Computed values

Calculations on nickeline (nickel arsenide) (P = 10 GPa) with PET-MAD-S 1.6 (machine-learned potential) yield a lowest optical phonon at the zone centre (negative if imaginary) of 141.3 cm⁻¹.
With MACE-MPA-0 (machine-learned potential), we obtain for HfP2 (hafnium diphosphide) (space group #191) a lowest optical phonon at the zone centre (negative if imaginary) of 83.98 cm⁻¹.
With DFT-r2SCAN, we obtain for VTa3N4 (space group #187) a lowest optical phonon at the zone centre (negative if imaginary) of 105.1 cm⁻¹.
Calculations on CoCu2Al (space group #123) with EAM (force field) (remark: doubtful: it relaxed to a cell whose proportions differ from the given one's by over 8%) yield a lowest optical phonon at the zone centre (negative if imaginary) of 139.1 cm⁻¹.
Calculations on GaBP2 (space group #115) (P = 1.5 GPa) with DFT-PBEsol yield a lowest optical phonon at the zone centre (negative if imaginary) of 160.2 cm⁻¹, a mean lattice thermal conductivity at 300 K of 83.00 W/(m K), a lattice thermal conductivity across the c axis at 300 K of 92.46 W/(m K), a lattice thermal conductivity along the c axis at 300 K of 64.09 W/(m K) and a mean lattice thermal conductivity at 300 K with a single isotope of each element of 91.20 W/(m K).
Calculations on alpha-titanium (space group #194) (P = 9 GPa) with MEAM (force field) yield a lowest optical phonon at the zone centre (negative if imaginary) of 179.2 cm⁻¹.
With DFT-PBEsol, we obtain for δ-TiH2 (space group Fm-3m) (at 2 GPa) a lowest optical phonon at the zone centre (negative if imaginary) of 1182 cm⁻¹.
Calculations on CsCl-type MgAg (+4.5% (001) biaxial strain) with PET-MAD-S 1.6 (machine-learned potential) yield a lowest optical phonon at the zone centre (negative if imaginary) of 183.5 cm⁻¹.